crystal, system, theory, remark, Ga 2p core-level binding energy shift relative to the Ga average in the defect-free film [eV]
amorphous InGaZnO4, "Ga atom (neighbours O at 1.81, 1.85 and 1.89 Å; H at 1.60 Å; nearest metal Ga at 3.18 Å; 1.6 Å from the defect) at an O vacancy holding two H (charge +2; as one H on metal and a hydroxyl; the missing O was bonded to 1 In, 1 Ga and 1 Zn; nearest metals Ga at 1.8 Å, In at 2.4 Å, Zn at 2.5 Å, Zn at 3.0 Å and Ga at 3.6 Å)", LAK ΔSCF on r2SCAN geometries, "not checked against measurements; a learned potential made the glass; without the cell's charged background, about 0.2 eV higher per unit of positive charge", 0.42